Crystal & Space group & Case & Theory & Remark & Result \\
\hline
underdense amorphous InGaZnO$_{4}$ of density 5.24 g/cm³ & - & O atom (bonded to 1 Ga and 3 Zn; 3.07 Å from the defect) at an O vacancy holding one H (charge +1; as H on metal; the missing O was bonded to 1 Ga and 2 Zn; nearest metals Ga at 1.6 Å, Zn at 2.0 Å, Zn at 2.1 Å, Zn at 3.4 Å and Ga at 3.6 Å) & HSE06 on r²SCAN geometries & such values missed their lab check; a learned potential made the glass & ¹⁷O quadrupolar coupling constant C_Q -1.61 MHz \\
α-Al2O3 & R-3c & Si on Al's site next to a vacancy of Al, charge +1, spin 3/2, about C3 symmetry, nucleus: Al with 6 O at 1.85 to 1.96 Å, 4.0 Å from the atom with the most spin, mean of 3 alike & DFT-HSE06 & the ground state is unsure; the isotropic part lacks core polarization & ²⁷Al principal hyperfine constant A$_{ii}$ (smallest in magnitude) 0.77 MHz; principal ²⁷Al hyperfine coupling of second-largest magnitude 0.79 MHz; largest-magnitude principal value of the ²⁷Al hyperfine tensor 2.80 MHz \\
a single Al adatom on Al(111) with Ge in a quarter of its top layer & - & - & transition-state theory on RPBE with r²SCAN+rVV10's prefactor & not checked against measurements; the added element's arrangement is assumed; the prefactor is assumed, and may be tenfold off & surface exchange rate per path for the adatom at 25 °C 5.2e+09 s⁻¹; surface exchange rate per path for the adatom at 100 °C 2e+10 s⁻¹; surface exchange rate per path for the adatom at 250 °C 8.9e+10 s⁻¹ \\
CoSi2 & Fm-3m & Mg migration by the vacancy mechanism, on Si's site, paired with a vacancy of Si & DFT-r2SCAN & - & Bader atomic charge of magnesium in the transition-state configuration 1.59 e; transition-state magnesium magnetic moment 0.0 Bohr magnetons; saddle-point relaxation volume 4.0 Å^3; shortest Mg-Co interatomic distance at the saddle point 2.44 angstrom; shortest Mg-Si interatomic distance at the saddle point 2.67 angstrom \\
B-doped wurtzite Al$_{0.67}$Sc$_{0.33}$N with B on 8.33% of cation sites & - & (0001) film, +3% epitaxial strain, one Al$_{28}$Sc$_{16}$B$_{4}$N$_{48}$ SQS supercell & DFT-PBEsol & not checked against measurements & static dielectric tensor component ε$_{11}$ = ε$_{22}$ at constant strain (3 ∥ c) 11.22; ε$_{33}$^S (static) 21.66 \\
gas-phase abstraction reaction of WF$_{6}$ with SiCl$_{3}$ to give WF$_{5}$ and SiCl$_{3}$F & - & - & transition-state theory with Eckart tunneling on ωB97M-V//ωB97X-D3(BJ) & not checked against measurements; strong spin-orbit coupling is left out & log₁₀[k$_{∞}$(100 °C)/(cm³ molec⁻¹ s⁻¹)] -15.8; log₁₀[k$_{∞}$(200 °C)/(cm³ molec⁻¹ s⁻¹)] -15.4; log₁₀[k$_{∞}$(300 °C)/(cm³ molec⁻¹ s⁻¹)] -15.2; log₁₀[k$_{∞}$(400 °C)/(cm³ molec⁻¹ s⁻¹)] -15.0 \\
Mo (110), bare & - & reaction [C4H7O]* + HfCl4 → Cl* + [C4H7O]HfCl3* at a full inhibitor layer of butanal (bound by butanal → C4H7O* + ½ H2; 5.9 per nm²), less one molecule per cell,, in-plane cell area 1.54 nm², pressure of the gas 10 Pa & transition-state theory on r²SCAN+rVV10 & not checked against measurements; an inhibitor lifts off the surface, over an unknown barrier; an unconfirmed saddle; includes a rearrangement of the surface; the product can fall back, so it assumes a further step that takes 1 s; the top may be a constrained point on the way into the layer; with estimated vibrations & log₁₀ of the net reaction rate per surface site (s⁻¹) at 150 °C, side reactions ignored -6.5; log₁₀ of the net reaction rate per surface site (s⁻¹) at 250 °C, side reactions ignored -7.8; log₁₀ of the net reaction rate per surface site (s⁻¹) at 350 °C, side reactions ignored -8.7 \\
amorphous mixed oxide of indium, gallium and zinc in the atomic proportions 1:3:6 & - & Zn atom (bonded to 4 O; 3.42 Å from the defect) at an O vacancy holding one H (charge -1; as H on metal; the missing O was bonded to 2 Ga and 2 Zn; nearest metals Ga at 1.3 Å, Zn at 1.8 Å, Zn at 2.0 Å, Zn at 3.1 Å and Ga at 3.6 Å) & HSE06 on r²SCAN geometries & such values missed their lab check; a learned potential made the glass; metals trap two of the electrons, and in HSE06 such forms are almost never as stable as charge +1; includes a lasting rearrangement of the glass & C_Q (e²qQ/h) of ⁶⁷Zn 26.3 MHz \\
gaseous CF2CHCF2 & - & - & ωB97M-V//ωB97X-D3(BJ) & not checked against measurements & adiabatic ionization energy 7.36 eV \\
free pair of neutral krypton and cadmium atoms & - & most stable electronic state found within the spin-unrestricted approach & scalar-relativistic r²SCAN & - & ⟨S**2⟩ at r = 0.7 Å 2.01; ⟨S**2⟩ at r = 0.8 Å 0.00; ⟨S**2⟩ at r = 0.9 Å 0.00; ⟨S**2⟩ at r = 1 Å 0.00; ⟨S**2⟩ at r = 1.1 Å 0.00; ⟨S**2⟩ at r = 1.2 Å 0.00 \\
free-standing Hf$_{0.5}$Zr$_{0.5}$O$_{2}$ slab (parent phase: polar orthorhombic Pca21, orientation: (110), cation layers: 8) & - & polarization along c, alternating Hf/Zr cation planes, 2×1 cell, bare surfaces & r²SCAN+rVV10 & not checked against measurements & σ$_{surf}$ along the 10.12 Å cell vector (tension-positive convention) -2.60 N/m; surface stress in the in-plane direction orthogonal to the 10.12 Å edge of the surface cell (positive values tensile) 0.74 N/m; magnitude of the shear component of the surface stress along the 10.12 Å axis 0.02 N/m \\
gas-phase reaction MoOF4 + SiH(NH2)3 → MoH(OSi(NH2)3)F4 & - & second reactant: a molecular model of a hydride on nitride; surface modeled: silicon nitride & transition-state theory with Eckart tunneling on CCSD(T)//ωB97X-D3(BJ) & not checked against measurements; another of the model's groups binds in the highest saddle, which may lie too low; its basis overbinds saddles with such heavy atoms, so the barrier is probably too low & log₁₀[k$_{∞}$(100 °C)/(cm³ molec⁻¹ s⁻¹)] -25.8; log₁₀[k$_{∞}$(200 °C)/(cm³ molec⁻¹ s⁻¹)] -23.8; log₁₀[k$_{∞}$(300 °C)/(cm³ molec⁻¹ s⁻¹)] -22.4; log₁₀[k$_{∞}$(400 °C)/(cm³ molec⁻¹ s⁻¹)] -21.5 \\
bixbyite In2O3 & Ia-3 & interstitial Si, with the pure elements as reservoirs & DFT-HSE06 & a lower state may be missing; not checked against measurements & defect formation energy with E$_{F}$ halfway between the VBM and CBM -4.78 eV; q minimizing the formation energy E$_{f}$(q) at E$_{F}$ = E$_{g}$/2 above the VBM 4 e; formation energy at the VBM for charge state +4 -9.99 eV \\
polar o-phase of ZrO$_{2}$ (Pca2₁) & - & biaxially strained (+3%) (101) film, monodomain state, direction 1 the long axis and direction 3 the polar axis, with P measured from fluorite & DFT (LDA) & not checked against measurements; functionals disagree widely & out-of-plane d$_{33}$,f of a substrate-clamped film -1.28 pm/V \\
loss of one Cl atom from adsorbed SiCl$_{2}$ to the Rh(111) surface, leaving SiCl* and Cl*, at a CO precoverage of 7.9 per nm² & - & cell cross-section 1.01 nm^2 & harmonic transition-state theory on rev-vdW-DF2 & this method missed its lab check on clean surfaces' barriers & log10 of the forward rate coefficient in s⁻¹ at 200 °C 8.3; log10 of the forward rate coefficient in s⁻¹ at 300 °C 9.1; log10 of the forward rate coefficient in s⁻¹ at 400 °C 9.7; log10 k$_{b}$ (s⁻¹ per site, unit coverages) at 300 °C 9.0 \\
interstitial carbon at the coincidence interface joining the (110) face of tetragonal MoSi$_{2}$ to the nitrogen-terminated (0001) face of TaN in the WC structure & - & 0.71 nm² of interface per solute atom, surface cell ratio 4:9, relative rotation 0.1°, residual TaN strain 2.8% / 2.5% & DFT-PBEsol & not checked against measurements; an idealized interface, with no sites tried inside the TaN & minimum segregation energy over all sites, referenced to an interstitial site in bulk MoSi$_{2}$ (negative = attractive) -3.68 eV \\
monoclinic hafnium dioxide & - & O monovacancy neighboring an O monovacancy, charge -2, on the O site with 4 Hf at 2.14 to 2.25 Å, atom: O with 3 Hf at 2.00 to 2.33 Å, 4.0 Å from the defect & DFT-r2SCAN & the ground state's spin is unsure; the vacancy's electrons may be shared out unevenly & QTAIM atomic charge of O in the ground state -1.29 e; shift in the QTAIM atomic charge of O from its value in the defect-free crystal 0.00 e \\
dried a-SiO$_{2}$ with strained, exposed Si atoms and 1.4 free OH groups per nm² & - & C atom (bonded to H and 2 C) of intact adsorbed acetylacetone (enol), adsorption density 0.69 nm⁻² & r²SCAN on r²SCAN+rVV10 geometries & one small patch, and a learned potential made the glass; the surface is metastable, as it has a lower form; at best metastable, as a reacted form is lower & Q$_{Bader}$ of C (ground state) 0.16 e; Bader charge on core-ionised C, counting the hole's positive charge -1.25 e; change in adsorbate Bader electron population from the ground state to the core-hole state (overestimates electron transfer) 0.11 \\
carbon (C) & Fd$\bar{3}$m & substitutional O neighboring substitutional Ge, charge state 0 & DFT-r2SCAN & such values missed their lab check & carbon 1s initial-state chemical shift in binding energy, referenced to the perfect lattice and averaged over the 2 atoms in the lower-valued of 2 distinct sets lying 3.0 Å from the centre of the defect -0.21 eV; average initial-state C 1s core-level shift (CLS, binding-energy scale) from pristine bulk for 3 atoms in the shell 3.0 Å from the defect center, higher in value of the shell's 2 environments 0.18 eV; initial-state C 1s core-level shift ΔE$_{B}$ with respect to the perfect crystal for the atom at 3.4 Å from the defect centre 0.24 eV \\
dissociative electron attachment to gas-phase GaCl$_{2}$(NH$_{2}$) yielding GaCl(NH$_{2}$)⁻ + Cl & - & - & ωB97M-V//ωB97X-D3(BJ) & not checked against measurements & 0 K thermochemical limit for the reaction 2.01 eV \\
trisilylamine adsorbed on bare TiN(111), ending in Ti & - & molecular adsorption, coverage 1.08 nm⁻² & vdW-DF2 & may include a change of the slab's magnetic state; at best metastable, as a reacted form is lower in r2SCAN+rVV10 & min. d(N–Ti), adsorbate N to surface Ti 2.13 angstrom \\
amorphous mixed oxide of indium, gallium and zinc in the atomic proportions 4:1:1 & - & In atom (bonded to 5 O; 3.91 Å from the defect) at an O vacancy holding two H (charge +2; as one H on metal and a hydroxyl; the missing O was bonded to 3 In and 1 Zn; nearest metals Zn at 1.9 Å, In at 2.1 Å, In at 2.2 Å, In at 2.4 Å and In at 3.6 Å) & LAK on r²SCAN geometries & such values missed their lab check, which had only other elements; a learned potential made the glass & C_Q (e²qQ/h) of ¹¹⁵In -148 MHz \\
initially clean Cu(100) after adsorption of 15.8 N atoms per nm² & - & 1.01 nm^2 surface supercell & r²SCAN+rVV10 & a rebuilt layer, which a real surface needn't reach; this method missed its lab check on level shifts & work function 4.87 eV; shift in work function (ΔΦ) caused by the surface modification 0.27 eV \\
elemental silicon-I & - & Cu at an interstitial site neighboring substitutional Ge, charge state +1 & DFT-r2SCAN & such values missed their lab check; one k-point can split like atoms by about 0.3 eV; the frozen core may make Si's shifts 10 to 20% too large & Si 2p binding-energy shift from the defect-free crystal in the initial-state approximation (average of 2 atoms 2.0 Å from the defect center) 0.58 eV; Si 2p binding-energy shift from the defect-free crystal in the initial-state approximation (average of 4 atoms 3.1 Å from the defect center) 0.47 eV; silicon 2p initial-state chemical shift in binding energy, referenced to the perfect lattice and averaged over the 2 atoms in the lower-valued of 2 distinct sets lying 3.4 Å from the centre of the defect 0.33 eV; average initial-state Si 2p core-level shift (CLS, binding-energy scale) from pristine bulk for 2 atoms in the shell 3.4 Å from the defect center, higher in value of the shell's 2 environments 0.55 eV; initial-state Si 2p core-level shift ΔE$_{B}$ with respect to the perfect crystal for the atom at 4.1 Å from the defect centre 0.49 eV; Si 2p binding-energy shift from the defect-free crystal in the initial-state approximation (average of 3 atoms 4.9 Å from the defect center) 0.21 eV \\
gaseous (SiMe2OMe)2O & - & name: 1,3-dimethoxytetramethyldisiloxane & ωB97M-V//ωB97X-D3(BJ) & - & O 2p weight in the hole orbital created by vertical ionization 43 %; C 2p weight in the hole orbital created by vertical ionization 39 %; H 1s weight in the hole orbital created by vertical ionization 8 %; RMS radius of the vertically ionized orbital 2.2 angstrom \\
reaction MoBr$_{4}$(g) + Si$_{2}$H$_{6}$(g) → Mo(SiH$_{3}$)Br$_{3}$(g) + SiH$_{3}$Br(g) & - & - & PBE0-D3(BJ)//ωB97X-D3(BJ) & not checked against measurements & enthalpy of reaction at 298 K 10.1 kJ mol⁻¹ \\
isolated Sb atom on a suspended pristine 1T-SnS$_{2}$ monolayer & - & at its most stable site & r²SCAN+rVV10 & the spin state depends on the k-mesh & μ_Sb (Hirshfeld) 0.05 Bohr magnetons; net spin moment 1 Bohr magnetons \\
the gas-phase dissociative ionization e⁻ + GaCl(OH) → Ga(OH) + Cl⁺ + 2 e⁻ & - & - & B2GP-PLYP-D3(BJ)//ωB97X-D3(BJ) & not checked against measurements & 0 K thermochemical limit for the reaction 15.00 eV \\
reaction RuO(MeCp)* → Ru(MeCp)* + O* on Ru(0001) & - & - & harmonic transition-state theory on r²SCAN+rVV10//rev-vdW-DF2 & the same calculation in rev-vdW-DF2 missed its lab check on barriers & log10 of the forward rate coefficient in s⁻¹ at 200 °C 11.0; log10 of the forward rate coefficient in s⁻¹ at 300 °C 11.3; log10 of the forward rate coefficient in s⁻¹ at 400 °C 11.5; log10 k$_{b}$ (s⁻¹ per site, unit coverages) at 300 °C 4.9 \\
β-trisilicon tetranitride & P6$_{3}$/m & Os incorporated on the Si sublattice, lowest-energy configuration for each charge state & DFT-HSE06 & not checked against measurements & lowest principal elastic dipole moment at charge 0 (positive sign: defect expands the lattice) 3.3 eV; P$_{2}$ (q = 0), elastic dipole tensor eigenvalue with P$_{1}$ ≤ P$_{2}$ ≤ P$_{3}$ (positive for expansion) 13.9 eV; highest principal component of the elastic dipole tensor, P$_{max}$ (charge state 0, positive for expansion of the host) 15.2 eV \\
H-terminated Si$_{0.75}$Ge$_{0.25}$(001)-(2×1) apart from the reaction site & - & reaction SiH2Cl2(g) → SiH2Cl* + Cl* (dissociative adsorption) at the two atoms of one dimer (bare Si and bare Si), periodic surface cell, 2.41 nm² & r²SCAN+rVV10 & this method missed its lab check on barriers; one random arrangement of the alloy & E$_{a}$ from the adsorbed state 0.05 eV; E$_{TS}$ relative to separated reactants -0.32 eV; barrier for the reverse reaction 2.07 eV; energetic span of the reaction path (largest rise from any state to a later one) 0.05 eV \\
W(110) with a terrace F density of 3.5 per nm² & - & etch step *WF + *F → WF2(g) (the W is an adatom, and takes F from the terrace), 1.13 nm^2 surface supercell & r²SCAN+rVV10 & not checked against measurements & reaction energy with the adsorbed products as the final state -0.19 eV; reaction energy, final state the adsorbed product in its most stable form found -0.24 eV \\